Simulation summary

Q: What does HSE06 on r2SCAN geometries give for a Zn atom (bonded to 4 O; 3.72 Å from the defect) at an O vacancy (charge 0; the missing O was bonded to 1 Ga and 3 Zn; nearest metals Ga at 1.6 Å, Zn at 1.7 Å, Zn at 1.8 Å, Zn at 2.7 Å and Zn at 3.0 Å) in amorphous oxide with a metal composition of In:Ga:Zn = 1:3:6 (remark: such values missed their lab check; a learned potential made the glass; the sign means little, as η is near 1)?
A: The nuclear quadrupole coupling constant C_Q of ⁶⁷Zn is -19.7 MHz.

Task: estimate the LAK on r2SCAN geometries result for a Zn atom (bonded to 5 O at 2.00 to 2.40 Å) in amorphous oxide of In and Zn in the atomic ratio 1:5 (quenched sample no. 5, free of defects) (remark: such values missed their lab check; a learned potential made the glass).
Answer: nuclear quadrupole coupling constant C_Q of ⁶⁷Zn -11.5 MHz

Task: estimate the HSE06 on r2SCAN geometries result for a Zn atom (bonded to 5 O; 3.37 Å from the defect) at interstitial H (charge -1; as H on metal; nearest metals Zn at 1.6 Å, Zn at 1.7 Å, Zn at 2.0 Å, Zn at 2.6 Å and Zn at 3.4 Å) in amorphous oxide of In and Zn in the atomic ratio 1:3 (remark: such values missed their lab check; a learned potential made the glass; usually not the lowest form at this charge).
Answer: nuclear quadrupole coupling constant C_Q of ⁶⁷Zn 15.9 MHz

Task: estimate the HSE06 on r2SCAN geometries result for a Zn atom (bonded to 5 O; to 4 O without the defect; 3.28 Å from the defect) at interstitial H (charge -1; as H on metal; nearest metals Ga at 1.5 Å, Ga at 2.4 Å, Ga at 2.6 Å, Ga at 3.0 Å and Ga at 3.1 Å) in amorphous oxide of Ga and Zn in the atomic ratio 5:1 (remark: such values missed their lab check; a learned potential made the glass; usually not the lowest form at this charge).
Answer: nuclear quadrupole coupling constant C_Q of ⁶⁷Zn 13.6 MHz

Task: estimate the HSE06 on r2SCAN geometries result for a Zn atom (neighbours O at 1.81, 1.86 and 2.01 Å; nearest metal In at 2.82 Å; 2.73 Å from the defect) at an O vacancy (charge +2; the missing O was bonded to 1 Ga and 2 Zn; nearest metals Zn at 2.0 Å, Ga at 2.4 Å, Zn at 2.7 Å, Zn at 2.8 Å and Ga at 3.3 Å) in amorphous oxide with a metal composition of In:Ga:Zn = 2:1:3 (remark: such values missed their lab check; a learned potential made the glass; includes a lasting rearrangement of the glass; the sign means little, as η is near 1).
Answer: nuclear quadrupole coupling constant C_Q of ⁶⁷Zn -49.1 MHz and electric field gradient asymmetry parameter 0.97

Q: What does LAK on r2SCAN geometries give for a Zn atom (bonded to 4 O; 3.07 Å from the defect) at an O vacancy with one H 2.6 Å away (charge -1; as H on metal; the missing O was bonded to 3 In and 1 Zn; the metals nearest to the vacant site are Ga at 1.7 Å, In at 1.7 Å, In at 2.5 Å, In at 2.9 Å and Zn at 3.2 Å) in amorphous oxide with a metal composition of In:Ga:Zn = 4:1:1 (remark: such values missed their lab check; a learned potential made the glass; metals trap two of the electrons, and in HSE06 such forms are almost never as stable as charge +1)?
A: The nuclear quadrupole coupling constant C_Q of ⁶⁷Zn is -13.8 MHz.

Task: estimate the LAK on r2SCAN geometries result for a Zn atom (bonded to 4 O; 3.26 Å from the defect) at an O vacancy (charge 0; the missing O was bonded to 2 In and 2 Zn; nearest metals Zn at 2.1 Å, Zn at 2.2 Å, In at 2.3 Å, In at 2.6 Å and Zn at 3.3 Å) in amorphous oxide of In and Zn in the atomic ratio 1:2 (remark: such values missed their lab check; a learned potential made the glass).
Answer: nuclear quadrupole coupling constant C_Q of ⁶⁷Zn 29.3 MHz

Q: What does HSE06 on r2SCAN geometries give for a Zn atom (bonded to 4 O; 3.21 Å from the defect) at an O vacancy holding one H (charge +1; as H on metal; the missing O was bonded to 2 Ga and 1 Zn; nearest metals Zn at 1.9 Å, Ga at 2.0 Å, Ga at 2.4 Å, Zn at 3.2 Å and Ga at 3.3 Å) in amorphous oxide of Ga and Zn in the atomic ratio 1:2 (remark: such values missed their lab check; a learned potential made the glass)?
A: The nuclear quadrupole coupling constant C_Q of ⁶⁷Zn is 32.2 MHz.

Q: What does HSE06 on r2SCAN geometries give for a Zn atom (bonded to 4 O; 3.13 Å from the defect) at an O vacancy holding one H (charge -1; as H on metal; the missing O was bonded to 1 Ga and 2 Zn; nearest metals Ga at 1.6 Å, Zn at 1.7 Å, Zn at 2.3 Å, Zn at 3.1 Å and Zn at 3.2 Å) in amorphous oxide with a metal composition of In:Ga:Zn = 1:1:4 (remark: such values missed their lab check; a learned potential made the glass; metals trap two of the electrons, and in HSE06 such forms are almost never as stable as charge +1)?
A: The nuclear quadrupole coupling constant C_Q of ⁶⁷Zn is 44.5 MHz.

Q: What does r2SCAN give for a Zn atom (bonded to 4 O and 1 H; to 4 O without the defect; 1.75 Å from the defect) at an O vacancy holding one H (charge -1; as H on metal; the missing O was bonded to 1 Ga and 2 Zn; nearest metals Zn at 1.6 Å, Ga at 1.7 Å, Zn at 2.1 Å, Zn at 3.2 Å and Ga at 3.3 Å) in amorphous oxide with a metal composition of In:Ga:Zn = 1:1:2 (remark: such values missed their lab check; a learned potential made the glass; it may ionize in a larger cell; metals trap two of the electrons, and in HSE06 such forms are almost never as stable as charge +1)?
A: The nuclear quadrupole coupling constant C_Q of ⁶⁷Zn is -8.1 MHz and the electric field gradient asymmetry parameter is 0.85.

Q: What does r2SCAN with semicore states give for a Zn atom (bonded to 4 O at 1.96 to 2.10 Å) in amorphous oxide with a metal composition of In:Ga:Zn = 2:1:2 (quenched sample no. 5, free of defects) (remark: such values missed their lab check; a learned potential made the glass)?
A: The nuclear quadrupole coupling constant C_Q of ⁶⁷Zn is -21.4 MHz.

Task: estimate the r2SCAN result for a Zn atom (bonded to 4 O; 1.88 Å from the defect) at an O vacancy (charge +2; the missing O was bonded to 2 Ga and 1 Zn; nearest metals Zn at 1.9 Å, Ga at 2.5 Å, Ga at 2.8 Å, Ga at 2.8 Å and Ga at 3.2 Å) in amorphous oxide of Ga and Zn in the atomic ratio 2:1 (remark: such values missed their lab check; a learned potential made the glass).
Answer: nuclear quadrupole coupling constant C_Q of ⁶⁷Zn 8.0 MHz and electric field gradient asymmetry parameter 0.42

Task: estimate the HSE06 on r2SCAN geometries result for a Zn atom (bonded to 4 O; 2.44 Å from the defect) at interstitial H (charge +1; as a hydroxyl; nearest metals Ga at 2.4 Å, Zn at 2.4 Å, Ga at 2.7 Å, Ga at 2.7 Å and Zn at 2.9 Å) in amorphous oxide of Ga and Zn in the atomic ratio 1:1 (remark: such values missed their lab check; a learned potential made the glass; includes a lasting rearrangement of the glass; the sign means little, as η is near 1).
Answer: nuclear quadrupole coupling constant C_Q of ⁶⁷Zn -20.9 MHz

Task: estimate the HSE06 on r2SCAN geometries result for a Zn atom (bonded to 3 O; to 4 O without the defect; 3.24 Å from the defect) at interstitial H (charge -1; as H on metal; nearest metals Zn at 1.6 Å, Ga at 1.7 Å, Ga at 3.1 Å, Zn at 3.2 Å and Zn at 3.4 Å) in amorphous Ga-Zn oxide (Ga:Zn = 1:5) (remark: such values missed their lab check; a learned potential made the glass; usually not the lowest form at this charge).
Answer: nuclear quadrupole coupling constant C_Q of ⁶⁷Zn 59.6 MHz

Q: What does LAK on r2SCAN geometries give for a Zn atom (bonded to 4 O at 1.92 to 2.12 Å) in amorphous oxide with a metal composition of In:Ga:Zn = 1:3:2 (quenched sample no. 6, free of defects) (remark: such values missed their lab check; a learned potential made the glass)?
A: The nuclear quadrupole coupling constant C_Q of ⁶⁷Zn is 31.6 MHz.

Q: What does HSE06 on r2SCAN geometries give for a Zn atom (bonded to 4 O; 3.99 Å from the defect) at two interstitial H from a split H2 (charge 0; as one H on metal and a hydroxyl; the metals nearest to either H are Zn at 1.6 Å, Ga at 2.4 Å, Zn at 2.5 Å, Ga at 2.6 Å and Zn at 2.7 Å) in amorphous InGaZnO$_{4}$ with a low mass density of 5.53 g cm⁻³ (remark: such values missed their lab check; a learned potential made the glass)?
A: The nuclear quadrupole coupling constant C_Q of ⁶⁷Zn is -21.7 MHz.

Task: estimate the r2SCAN result for a Zn atom (bonded to 5 O; 2.87 Å from the defect) at an O vacancy holding two H (charge 0; as two H on metals; the missing O was bonded to 3 In; nearest metals In at 2.0 Å, In at 2.3 Å, In at 2.5 Å, Zn at 2.9 Å and In at 3.4 Å) in amorphous In-Zn oxide (In:Zn = 5:1) (remark: such values missed their lab check; a learned potential made the glass).
Answer: nuclear quadrupole coupling constant C_Q of ⁶⁷Zn 16.8 MHz and electric field gradient asymmetry parameter 0.71

Task: estimate the LAK on r2SCAN geometries result for a Zn atom (bonded to 4 O; 3.34 Å from the defect) at an O vacancy (charge 0; the missing O was bonded to 1 In and 2 Zn; nearest metals In at 1.3 Å, Zn at 1.7 Å, Zn at 2.7 Å, Zn at 2.8 Å and Zn at 3.2 Å) in amorphous oxide with a metal composition of In:Ga:Zn = 5:1:6 (remark: such values missed their lab check; a learned potential made the glass; includes a lasting rearrangement of the glass).
Answer: nuclear quadrupole coupling constant C_Q of ⁶⁷Zn 32.2 MHz

Task: estimate the r2SCAN result for a Zn atom (bonded to 4 O; 3.09 Å from the defect) at an O vacancy (charge 0; the missing O was bonded to 1 In and 2 Ga; nearest metals Ga at 1.6 Å, Ga at 1.6 Å, In at 2.9 Å, Ga at 3.1 Å and Zn at 3.1 Å) in amorphous oxide with a metal composition of In:Ga:Zn = 1:2:1 (remark: such values missed their lab check; a learned potential made the glass).
Answer: nuclear quadrupole coupling constant C_Q of ⁶⁷Zn -29.0 MHz and electric field gradient asymmetry parameter 0.66

Q: What does LAK on r2SCAN geometries give for a Zn atom (bonded to 4 O; 3.19 Å from the defect) at interstitial H (charge -1; as H on metal; nearest metals Ga at 1.7 Å, In at 1.9 Å, In at 2.3 Å, Zn at 3.2 Å and Ga at 3.5 Å) in amorphous oxide with a metal composition of In:Ga:Zn = 3:1:2 (remark: such values missed their lab check; a learned potential made the glass; usually not the lowest form at this charge)?
A: The nuclear quadrupole coupling constant C_Q of ⁶⁷Zn is 17.0 MHz.

Q: What does LAK on r2SCAN geometries give for a Zn atom (with a share of the trapped electrons; neighbours O at 1.98 and 1.99 Å; nearest metal In at 2.55 Å; 5.41 Å from the defect) at interstitial H (charge -1; as a hydroxyl; nearest metals Ga at 2.5 Å, In at 2.7 Å, Ga at 2.7 Å, In at 2.9 Å and Ga at 3.1 Å) in amorphous oxide with a metal composition of In:Ga:Zn = 3:1:1 (remark: such values missed their lab check; a learned potential made the glass; it may ionize in a larger cell; metals trap two of the electrons, and in HSE06 such forms are almost never as stable as charge +1; includes a lasting rearrangement of the glass)?
A: The nuclear quadrupole coupling constant C_Q of ⁶⁷Zn is 34.2 MHz and the electric field gradient asymmetry parameter is 0.11.

Task: estimate the HSE06 on r2SCAN geometries result for a Zn atom (bonded to 4 O and 1 H; to 4 O without the defect; 1.97 Å from the defect) at an O vacancy holding one H (charge +1; as H on metal; the missing O was bonded to 1 In, 1 Ga and 1 Zn; nearest metals Ga at 1.8 Å, Zn at 2.0 Å, In at 2.2 Å, In at 3.3 Å and In at 3.7 Å) in amorphous oxide with a metal composition of In:Ga:Zn = 10:1:1 (remark: such values missed their lab check; a learned potential made the glass; the structure isn't a minimum in HSE06).
Answer: nuclear quadrupole coupling constant C_Q of ⁶⁷Zn 29.0 MHz